DFT results

SiO2 on Si(001) (model 2), Si dangling bond (backed by three Si, a model of the Pb1 centre) near the interface, 1.1 Å into the Si from interface 2, total charge +1, reaction: Si-H → H in one of that atom's back bonds by HSE06 (remark: one path at one site in one model; this method missed its lab check) => relative energy of the transition state, referenced to the neutral passivated site and a Si VBM hole 1.89 eV, ΔE_FS vs. neutral passivated site and a hole at the Si valence band maximum 1.47 eV